DFT results

eitelite C2MgNa2O6 by TPSS → energy of formation -1.89 eV per atom
orthorhombic Si2Ta (Cmcm) by DFT (r2SCAN) → energy of formation -0.25 eV per atom [measured: Si2Ta (P6222): formation enthalpy = -28 kcal/mol (298 K)]
orthorhombic BIn3P3Sb (Amm2) by hybrid DFT (HSE06) → energy of formation -0.10 eV per atom
hexagonal C2PTi4Zn (P-6m2) by optB86b-vdW → energy of formation -0.84 eV per atom
tetragonal ordered Hg0.5Zn0.5S (I-42d) by r2SCAN+D3(BJ)-ATM → energy of formation -0.64 eV per atom
tetragonal AsCuGa2Te2 (I-4m2) by DFT-LDA → energy of formation -0.26 eV per atom
tetragonal Al2NbNi (P4/mmm) by MS1 → energy of formation -0.43 eV per atom
hexagonal Cu2Sn2YZr (P-6m2) by PET-MAD-S 1.6 (machine-learned potential) → energy of formation -0.53 eV per atom